{"formula": "gaseous MnCp(CO)(PH3)", "case": "name: carbonyl(cyclopentadienyl)(phosphine)manganese", "xc": "ωB97M-V//ωB97X-D3(BJ)", "remark": "not checked against measurements; a ground state's spin is unsure; spin-contaminated", "vertical electron affinity [eV]": 0.14}
{"formula": "gaseous Fe(OAc)3", "case": "name: tris(acetato)iron", "xc": "B2GP-PLYP-D3(BJ)//ωB97X-D3(BJ)", "remark": "not checked against measurements", "vertical electron affinity [eV]": 1.97, "adiabatic electron affinity (EA_a) [eV]": 2.66, "anion VDE [eV]": 3.44}